Simulation summary

* substitutional fluorine impurity (F_O) in amorphous In-Ga-Zn-O of composition In:Ga:Zn = 5:1:6, O site originally coordinated by two Zn at 1.90 and 1.93 Å and one In at 2.09 Å: HSE06 (remark: a learned potential made the glass; not checked against measurements; one site in one model; includes a lasting rearrangement of the glass) reaction energy for filling the oxygen vacancy with ½F2 (charge state 0 → +1, Fermi level at the CBM, negative if favorable) -4.62 eV, reaction energy for filling the oxygen vacancy with ½F2 (charge state +2 → +1, Fermi level at the CBM, negative if favorable) -4.29 eV
* amorphous Al2O3 with 7.2 OH/nm², H2 adsorbed on a full inhibitor layer of ethanol (bound by EtOH + OH* → C2H5O* + H2O; 5.4 per nm²), cell footprint 1.11 nm², gas pressure set to 10 Pa: transition-state theory on ωB97M-V//r2SCAN+rVV10 (remark: r2SCAN+rVV10 missed its lab check on layers' densities and losses; one patch of a glass that a learned potential made; the reference surface relaxed to a lower form; the slab has a lower form) log10 of the equilibrium fractional coverage by the intact molecule at 250 °C, ignoring reactions -8.7
* amorphous InGaZnO4 (cooled at 3 K/ps), O atom (bonded to 2 Ga and 1 Zn at 1.85 to 2.07 Å), defect-free, quenched sample 8: r2SCAN with semicore states (remark: such values missed their lab check; a learned potential made the glass; the sign means little, as η is near 1) oxygen-17 quadrupolar coupling C_Q 2.57 MHz
* loss of a C atom from CH3C* to the Si-terminated CoSi2(111) surface, leaving CH3* + C*: rev-vdW-DF2 (remark: this method missed its lab check; the surface itself rearranges) forward activation barrier from the adsorbed reactant 1.99 eV
* gaseous Co(HCOO)Cp: ωB97M-V//ωB97X-D3(BJ) ground-state spin multiplicity (2S+1) 4
* homoepitaxial Cu adatom at a close-packed step of Cu(100), Ge solute atoms sitting in every other site of the step edge: transition-state theory on r2SCAN+rVV10 (remark: this method missed its lab check on barriers; the added element's arrangement is assumed; the prefactor is assumed, and may be tenfold off) per-path rate constant for interlayer exchange down the step at 25 °C 2.5e+07 s⁻¹, per-path rate constant for interlayer exchange down the step at 100 °C 2.7e+08 s⁻¹, per-path rate constant for interlayer exchange down the step at 250 °C 4.2e+09 s⁻¹, per-path rate constant for interlayer exchange down the step at 400 °C 1.9e+10 s⁻¹
* Sc-doped layered hexagonal GaN (20.8% of cation sites, layers held flat), 0 GPa, Ga38Sc10N48 quasirandom supercell, single configuration: r2SCAN+rVV10 cell length a 3.396 Å, lattice constant c 4.585 Å
* gas-phase electron-impact dissociative ionization RhH2F + e⁻ → F⁺ + RhH2 + 2e⁻: PBE0-D3(BJ)//ωB97X-D3(BJ) (remark: not checked against measurements; a species has a lower, rearranged form) thermodynamic threshold energy at 0 K 20.95 eV
* a-In–Ga–Zn–O with cation ratio In:Ga:Zn = 1:4:1, Ga atom (bonded to 5 O; 3.56 Å from the defect) at interstitial H (charge +1; as a hydroxyl; nearest metals Ga at 2.3 Å, Zn at 2.5 Å, Ga at 2.5 Å, Ga at 2.5 Å and Zn at 2.8 Å): HSE06 on r2SCAN geometries (remark: such values missed their lab check; a learned potential made the glass) C_Q (e²qQ/h) of ⁷¹Ga -14.4 MHz
* bare Ru(0001) surface, Ru atom (bonded to 8 C) of intact adsorbed RuCpEt(CO)2, coverage = 0.99/nm2: PBEsol ΔSCF on r2SCAN+rVV10 geometries (remark: not checked against measurements; at best metastable, as a reacted form is lower; less sure for a transition metal in a compound) core-level Ru 3d5/2 binding-energy shift (relative to Ru bonded to 8 C in gaseous RuCpEt(CO)2, after adding the adsorbate-free surface's work function) -1.37 eV
* step in which adsorbed CCHCH(O)CH2CC and adsorbed O react to give adsorbed CCCH2CH(O)CC and adsorbed OH on W(110): optB88-vdW//rev-vdW-DF2 (remark: the same calculation in rev-vdW-DF2 missed its lab check) Ea relative to separately adsorbed reactants 2.02 eV
* SiMe3(NMe2) adsorbed on hydroxylated monoclinic HfO2(001), with 7.6 bridging OH per nm², molecularly adsorbed at 0.95 per nm²: RPA@PBEsol//r2SCAN+rVV10 (remark: not checked against measurements) adsorption energy E_ads (negative = exothermic) -0.70 eV
* Si on the Sc site at the coincidence interface between Al3Sc(111) and Ti-terminated TiN(111), solute coverage 1 atom per 0.87 nm², 1:4 coincidence cell, 0° rotation, TiN strained -3.4% and -3.4%: GGA-PBEsol (remark: not checked against measurements; an idealized interface, with no sites tried inside the TiN) segregation energy at the most stable site, relative to a substitutional site in bulk Al3Sc (negative = favorable segregation) -1.79 eV
* clean TiN(100), reaction SiMe2(NMe2)2 → SiMe2(NMe2)* + NMe2* (dissociative adsorption), slab model with a 1.16 nm² lateral cell: r2SCAN+rVV10 zero-point energy correction to the reaction energy from the separated reactants to the product -0.03 eV
* the gas-phase dissociative ionization e⁻ + SO → S⁺ + O + 2 e⁻: CCSD(T)//ωB97X-D3(BJ) (remark: not checked against measurements) thermodynamic threshold energy at 0 K 15.49 eV
* As(OH)⁺ + H + 2e⁻ channel in electron ionization of gaseous AsH(OH): CCSD(T)//ωB97X-D3(BJ) (remark: not checked against measurements) thermodynamic threshold energy at 0 K 11.21 eV
* Be–Rb pair (neutral atoms, isolated), head-on impact, CM-frame energies, lowest electronic state obtained: scalar-relativistic MP2 (remark: not checked against measurements) distance of closest approach at 1000 eV 0.3397 Å, distance of closest approach at 3000 eV 0.1983 Å
* hydroxylated wurtzite ZnO(0001), with 5.6 bridging OH per nm², reacted InMe3 (split into C2H6In (on O) and CH3 (on Zn)), coverage 0.92 per nm²: r2SCAN on r2SCAN+rVV10 geometries (remark: the slab has an unscreened polarization field; other products may be lower) ΔVL on adsorption with respect to the adsorbate-free substrate 1.37 eV
* protolytic cleavage of a ligand from Zn(C2H5)2 by HN(CH3)2 yielding Zn(N(CH3)2)(C2H5) and C2H6 in the gas phase: PBE0-D3(BJ)//ωB97X-D3(BJ) ΔrH(298 K) -40.7 kJ/mol
* gaseous Ta(O)H(OiPr)2, name: hydridodiisopropoxooxotantalum: ωB97X-D3(BJ) ZPVE 5.661 eV
* amorphous Ga-Zn oxide (Ga:Zn = 1:5), O atom (of a hydroxyl; neighbours Ga at 1.91 Å (which has 4 O), Zn at 2.02 Å (4 O), Zn at 2.21 Å (4 O); H at 1.015 Å; 1.01 Å from the defect) at interstitial H (charge -1; as a hydroxyl; nearest metals Zn at 2.2 Å, Ga at 2.3 Å, Zn at 2.5 Å, Zn at 2.6 Å and Zn at 2.7 Å): r2SCAN ΔSCF (remark: a learned potential made the glass; metals trap two of the electrons, and in HSE06 such forms are almost never as stable as charge +1; includes a lasting rearrangement of the glass; without the cell's charged background, about 0.2 eV higher per unit of positive charge) ΔBE(O 1s) relative to the O mean in the defect-free film 1.15 eV
* bare Mo(110) surface, Si atom (in ClH2Si; bonded to 2 H and Cl, and to 3 Mo of the surface) of the adsorbed product of the step SiH2Cl2 → SiH2Cl* + Cl*, coverage = 0.89/nm2: PBEsol ΔSCF on r2SCAN+rVV10 geometries (remark: not checked against measurements; the product may have lower forms) Si 2p3/2 XPS chemical shift vs. Si bonded to 2 H and 2 Cl in SiH2Cl2 vapor with the adsorbate-free surface's work function added -3.59 eV
* gaseous BrCN⁺, doublet, cation of: cyanogen bromide: ωB97X-D3(BJ) d(C–Br) 1.720 Å, d(C–N) 1.186 Å, bond angle ∠(Br–C–N) 180 °
* amorphous In-Ga-Zn oxide (In:Ga:Zn = 3:2:1), O atom (bonded to 1 In, 2 Ga and 1 Zn at 1.89 to 2.56 Å), defect-free, quenched sample 1: r²SCAN (remark: such values missed their lab check; a learned potential made the glass) oxygen-17 quadrupolar coupling C_Q 4.55 MHz, electric-field-gradient (EFG) asymmetry η 0.37